formula & symmetry & case & functional & remark & result \\
\hline
Al3 Ru2 & I4/mmm & K diffusing by the vacancy mechanism, on the Ru sublattice, in a pair with one Ru vacancy & r²SCAN & this method missed its lab check; may not be converged with the cell's size & extrinsic diffusion activation energy (fixed vacancy concentration) 2.30 eV \\
[Ru(SO₄)(OH)(H₂O)₄]⁻(aq) & - & octahedral, singlet, ligand bound by 1 sulfuryl O; ligand, in any protonation state: sulfate & ωB97M-V/SMD//B3LYP-D4 with no outer waters & - & net atomic charge of ruthenium from intrinsic atomic orbitals 0.88 e; IAO fragment charge of the SO₄ ligand -1.61 e; average H2O ligand charge (IAO) 0.11 e; IAO charge on the hydroxide ligand -0.70 e; most positive H atomic charge (IAO) 0.432 e \\
decomposition of chemisorbed or physisorbed HfH(NH₂)Cl to surface-bound HfH(NH₂) and Cl on Hf/N-terminated HfN(100) & - & - & harmonic transition-state theory on rev-vdW-DF2 & this method missed its lab check on barriers & 200 °C forward rate constant, log10(k/s⁻¹) 4.7; 300 °C forward rate constant, log10(k/s⁻¹) 6.1; 400 °C forward rate constant, log10(k/s⁻¹) 7.1; log10 k_b (s⁻¹ per site, unit coverages) at 300 °C 9.1 \\
amorphous Ga-Zn oxide (Ga:Zn = 5:1) & - & O atom (bonded to 3 Ga; to 2 Ga and 1 Zn without the defect; 3.01 Å from the defect) at an O vacancy (charge +2; the missing O was bonded to 3 Ga; nearest metals Ga at 2.6 Å, Ga at 2.7 Å, Ga at 2.8 Å, Ga at 3.0 Å and Ga at 3.4 Å) & LAK on r2SCAN geometries & such values missed their lab check; a learned potential made the glass & oxygen-17 quadrupolar coupling C_Q 4.10 MHz \\
amorphous indium gallium zinc oxide with an atomic ratio of In:Ga:Zn = 1:4:1 & - & O atom (bonded to 3 Ga; 3.83 Å from the defect) at interstitial H (charge -1; as a hydroxyl; nearest metals Zn at 2.4 Å, Ga at 2.5 Å, In at 2.6 Å, Zn at 2.7 Å and Zn at 2.7 Å) & LAK on r2SCAN geometries & such values missed their lab check; a learned potential made the glass; it may ionize in a larger cell; metals trap two of the electrons, and in HSE06 such forms are almost never as stable as charge +1 & oxygen-17 quadrupolar coupling C_Q 3.69 MHz \\
the reaction Al(CH3CH(CH2)CH3)2(CH2CHCH2)* → Al(CH3CH(CH2)CH3)2* + CH2CHCH2* on Al-terminated NiAl(100) & - & - & harmonic transition-state theory on rev-vdW-DF2 & this method missed its lab check on barriers & 200 °C forward rate constant, log10(k/s⁻¹) 9.9; 300 °C forward rate constant, log10(k/s⁻¹) 10.5; 400 °C forward rate constant, log10(k/s⁻¹) 10.8; log10 k_b (s⁻¹ per site, unit coverages) at 300 °C 5.7; log10 of the reactive sticking probability at 300 °C 0.0 \\
(0001) face of beta-Si₃N₄ bearing 6.0 fluorine atoms and 6.0 NH per square nanometer & - & ligand transfer F* + SiCl3(CH3) → Cl* + SiFCl2(CH3), which hands Cl to a top Si atom (originally bonded to 3 N and 1 F), surface unit cell of 1.50 nm² & HSE06-D3(BJ)//r2SCAN+rVV10 & not checked against measurements & binding energy of the reactant on the surface before reaction (negative if bound) -0.49 eV; reaction energy from the separated reactants to the separated products 0.06 eV; reaction energy with products still adsorbed, relative to the separated reactants -0.44 eV; E_des of the gaseous product 0.50 eV \\
orthorhombic Hf0.5Zr0.5O2(100) on amorphous SiO2 & - & O atom (bonded to 1 Si at 1.65 Å, 1 Hf at 2.08 Å and 1 Zr at 2.31 Å; 3.2 Å from the defect's centre; 0.9 Å into the orthorhombic Hf0.5Zr0.5O2 from the interface) at an O vacancy (charge +2; 1.9 Å into the amorphous SiO2 from the interface) in a stack & HSE06 & one small model of the interface; the alloy is an ordered stand-in; includes a wider rearrangement of the stack; atoms move off their sites; the defect has rebonded away from its first site & O IAO charge (ground state) -0.87 e \\
orthorhombic antipolar ZrO₂ (space group No. 61, Pbca) containing uncompensated oxygen vacancies on 3.12% of the O sublattice & - & constrained to polar-phase (001) (ε_biaxial = -2%), own most stable orientation, Zr₃₂O₆₂ per cell & r2SCAN+rVV10 & not checked against measurements & shortest cell edge in the pseudocubic setting 4.962 Å; middle pseudocubic lattice parameter 5.163 Å; largest pseudocubic lattice parameter 5.260 Å \\
pristine (1̄11) facet of m-HfO₂ & - & surface O atom (bonded to 2 Hf, and to C of the adsorbate; 0.1 Å above the adsorbate-free surface's top heavy atom) beside intact adsorbed hexafluorobutadiene, areal coverage of 0.76 per square nanometer & r2SCAN ΔSCF on r2SCAN+rVV10 geometries & its lab check passed, but had no case like this; at best metastable, as a reacted form is lower & O 1s core-level binding energy (CLBE, from the surface's pre-adsorption vacuum level, aligned to one measured peak) 537.56 eV; O 1s binding energy shift relative to the substrate peak 2.07 eV; initial-state part of BE(O 1s) − BE(substrate O 1s) 1.06 eV; O 1s XPS shift due to final-state effects, measured from the substrate's own peak 1.01 eV \\
zero-bias MIM junction of FE ZrO₂(001) (Pca2_1) with Mo(110) on both sides & - & 8 cation planes thick, bcc Mo strained to fit the film, abrupt single-domain model, polarization counted from cubic fluorite, with 1/2 O removed for each outermost cation at its top interface, polarized away from the top interface, planes counted from the interface that the polarization points away from & r2SCAN+rVV10 & not checked against measurements & out-of-plane polar offset Δz(cation–anion) at cation plane 2 0.28 Å; out-of-plane polar offset Δz(cation–anion) at cation plane 3 0.29 Å; out-of-plane polar offset Δz(cation–anion) at cation plane 4 0.29 Å; out-of-plane polar offset Δz(cation–anion) at cation plane 5 0.29 Å; out-of-plane polar offset Δz(cation–anion) at cation plane 6 0.30 Å; out-of-plane polar offset Δz(cation–anion) at cation plane 7 0.29 Å \\
single NO molecule on freestanding graphene with a pore formed by removing one six-carbon ring and substituting N for the 6 edge atoms & - & at the vdW adsorption minimum & RPBE-D3(0) on r2SCAN+rVV10 geometries & the spin state depends on the k-mesh & net spin magnetisation 0.51 Bohr magnetons \\